Formula & System & Method & Result \\
\hline
GeSb$_{2}$SeTe$_{3}$ & 2D slab & rev-vdW-DF2 & average in-plane Young's modulus Y$_{2D}$ 75.28 N/m \\
TiSeTe & 2D slab & r2SCAN meta-GGA & average in-plane Young's modulus Y$_{2D}$ 65.35 N/m \\
Pb$_{2}$SSe & 2D slab & MACE-MPA-0 (machine-learned potential) & average in-plane Young's modulus Y$_{2D}$ 31.63 N/m \\
BP (boron phosphide) & 2D slab & revPBE+D3(BJ) & average in-plane Young's modulus Y$_{2D}$ 140.1 N/m \\
indium gallium telluride InGaTe$_{2}$ & 2D slab & DFT (PBEsol) & average in-plane Young's modulus Y$_{2D}$ 48.88 N/m \\
SnS2 & sheet & SevenNet-l3i5 (machine-learned potential) & average in-plane Young's modulus Y$_{2D}$ 55.40 N/m \\
In$_{2}$TeSe & 2D slab & DFT (PBE) & average in-plane Young's modulus Y$_{2D}$ 41.45 N/m \\
BSb & sheet & r²SCAN+D3(BJ) & average in-plane Young's modulus Y$_{2D}$ 93.16 N/m \\
PtSe2 & sheet & GFN1-xTB (tight binding) & average in-plane Young's modulus Y$_{2D}$ 46.17 N/m \\
ScSbSe$_{2}$Te & 2D slab & MACE-MPA-0+D3(BJ) (machine-learned potential) & average in-plane Young's modulus Y$_{2D}$ 57.78 N/m \\
HfSeTe & 2D slab & PET-OMAD-S (machine-learned potential) & average in-plane Young's modulus Y$_{2D}$ 49.94 N/m \\
PtS2 & sheet & DFT (PBE) & average in-plane Young's modulus Y$_{2D}$ 79.87 N/m \\
GaS (gallium(II) sulfide) & 2D slab & DFT (PBEsol) & average in-plane Young's modulus Y$_{2D}$ 81.57 N/m \\
GeSb$_{2}$Se$_{4}$ & 2D slab & rev-vdW-DF2 & average in-plane Young's modulus Y$_{2D}$ 83.69 N/m \\
BiSbSe2Te & sheet & DFT (PBE) & average in-plane Young's modulus Y$_{2D}$ 55.22 N/m \\
VTe$_{2}$ (vanadium ditelluride) & 2D slab & vdW-DF & average in-plane Young's modulus Y$_{2D}$ 7.21 N/m; maximum site-projected spin moment 1.572 μB \\
SnSb$_{2}$Te$_{4}$ & 2D slab & DFT (PBEsol) & average in-plane Young's modulus Y$_{2D}$ 77.91 N/m \\
indium gallium sulfide InGaS$_{2}$ & 2D slab & r2SCAN meta-GGA & average in-plane Young's modulus Y$_{2D}$ 70.58 N/m \\
ZnSe (zinc selenide) & 2D slab & SevenNet-0 (machine-learned potential) & average in-plane Young's modulus Y$_{2D}$ 54.15 N/m \\
WTe$_{2}$ (tungsten ditelluride) & 2D slab & r2SCAN meta-GGA & average in-plane Young's modulus Y$_{2D}$ 91.93 N/m \\
SbOBr (antimony oxybromide) & 2D slab & DFT (PBEsol) & average in-plane Young's modulus Y$_{2D}$ 96.38 N/m \\
GeBi2Te4 & sheet & r2SCAN meta-GGA & average in-plane Young's modulus Y$_{2D}$ 85.94 N/m \\
WSe$_{2}$ (tungsten diselenide) & 2D slab & DFT (PBE) & average in-plane Young's modulus Y$_{2D}$ 115.0 N/m \\
WO2 & sheet & PET-OMAD-S (machine-learned potential) & average in-plane Young's modulus Y$_{2D}$ 242.4 N/m \\
InBiPI & sheet & DFT (PBE) & average in-plane Young's modulus Y$_{2D}$ 41.35 N/m \\
C (carbon) & 2D slab & PBE+D3(BJ) & average in-plane Young's modulus Y$_{2D}$ 349.9 N/m \\
GeS & sheet & DFT (PBE) & average in-plane Young's modulus Y$_{2D}$ 18.01 N/m \\
HfS$_{2}$ (hafnium disulfide) & 2D slab & r2SCAN meta-GGA & average in-plane Young's modulus Y$_{2D}$ 86.43 N/m \\
InSe (indium monoselenide) & 2D slab & DFT (PBEsol) & average in-plane Young's modulus Y$_{2D}$ 51.04 N/m \\
InI (indium(I) iodide) & 2D slab & DFT (PBE) & average in-plane Young's modulus Y$_{2D}$ 13.08 N/m \\
W$_{2}$Se$_{3}$S & 2D slab & CHGNet 0.3.0 (machine-learned potential) & average in-plane Young's modulus Y$_{2D}$ 70.43 N/m \\
ScBiSe2Te & sheet & DFT (PBEsol) & average in-plane Young's modulus Y$_{2D}$ 64.24 N/m \\